Computed values

Crystal  Case  Method  Ga-Cl distance to the leaving ligand in the reactant [Å]  Total Wiberg-Mayer bond order to the leaving ligand  Relaxed force constant of the bond that breaks [N/m]  Bader charge on the leaving ligand in the reactant [e]  Electronic dissociation energy to unrelaxed fragments [kJ/mol]
gas-phase reaction GaCl2(Me-amd) → GaCl(Me-amd) + Cl  Me-amd: N,N'-dimethylacetamidinato  PBE0-D3(BJ)  2.142  0.92  229  -0.62  445